Calculated properties

[r²SCAN+rVV10, averaged at 300 K] tetragonal MnAl2Te4 (I-4): average hole effective mass = 1.53 m_e